Simulation summary

With r2SCAN, we obtain for La₂Pt₄AgGe₃ [P4̄m2, no. 115] a La 5d projected DOS at the Fermi level (states/eV per La atom) of 0.54, a La 4f projected DOS at the Fermi level (states/eV per La atom) of 0.074, a Pt 5d projected DOS at the Fermi level (states/eV per Pt atom) of 0.31, an Ag 4d projected DOS at the Fermi level (states/eV per Ag atom) of 0.065, a Ge 4s projected DOS at the Fermi level (states/eV per Ge atom) of 0.034 and a Ge 4p projected DOS at the Fermi level (states/eV per Ge atom) of 0.41.
With r2SCAN, we obtain for LaNi₂Zn₁₀ [Fmmm, no. 69] a La 5d projected DOS at the Fermi level (states/eV per La atom) of 1.14, a La 4f projected DOS at the Fermi level (states/eV per La atom) of 0.084, a Ni 3d projected DOS at the Fermi level (states/eV per Ni atom) of 0.64 and a Zn 3d projected DOS at the Fermi level (states/eV per Zn atom) of 0.009.